Computed values

| Formula | Case | Functional | Remark | Result |
|---|---|---|---|---|
| clean bixbyite In₂O₃(111) surface | surface In atom (bonded to 5 O, and to F of the adsorbate; 1.0 Å below the adsorbate-free surface's top heavy atom; one of 2 alike) beside intact adsorbed MoF6, coverage 0.56 per nm² | r2SCAN on r2SCAN+rVV10 geometries | partly dissociated, with a bond stretched by over 18%; at best metastable, as a reacted form is lower; a bond of the surface opens | Bader charge on In in the ground state 1.97 e; Bader charge of In with the core hole (hole charge included) 2.42 e; peak-to-peak variation of the initial-state indium 3d5/2 shift among like atoms 0.11 eV |
| bare rutile TiO2(110) | In atom (in C2H6In; bonded to 2 C, and to 2 O of the surface) of the adsorbed product of the step InMe3 → InMe2* + Me*, coverage 0.87 per nm² | r2SCAN on r2SCAN+rVV10 geometries | the product may have lower forms | Bader charge on In in the ground state 1.42 e; Bader charge of In with the core hole (hole charge included) 1.83 e; gain in QTAIM electron population of the adsorbate due to the core hole (exaggerates the charge transfer) 0.23 |
| Ge(100)-(2×1), with one H on each dimer atom | In atom (in C2H6In; bonded to 2 C, and to Ge of the surface) of the adsorbed product of the step Ge-H* + InMe3 → Ge-InMe2* + CH4, coverage 0.78 per nm² | r2SCAN on r2SCAN+rVV10 geometries | the product may have lower forms | Bader charge on In in the ground state 1.00 e; Bader charge of In with the core hole (hole charge included) 1.18 e; gain in QTAIM electron population of the adsorbate due to the core hole (exaggerates the charge transfer) 0.56 |
| hydroxylated α-Al₂O₃(0001) (15.3 bridging OH/nm²) | In atom (in CH3In; bonded to C, and to 3 O of the surface) of the adsorbed product of the step O-H* + O-InMe2* → (O)2InMe* + CH4 (earlier: InMe3 binds at O-H and loses Me as CH4), coverage 0.73 per nm² | r2SCAN on r2SCAN+rVV10 geometries | the product may have lower forms | Bader charge on In in the ground state 1.66 e; Bader charge of In with the core hole (hole charge included) 2.11 e; gain in QTAIM electron population of the adsorbate due to the core hole (exaggerates the charge transfer) 0.34 |
| amorphous Ti₄₂Si₈N₅₀ with one added In atom | relaxed from the largest voids, mean over sites | DFT-r2SCAN | a learned potential made the glass | Bader charge of In at its equilibrium site 0.45 e; V_B(In), relaxed site 20.2 Å³; magnetic moment of In at its equilibrium site 0 μ_B; d_NN of In at its relaxed site 2.24 Å |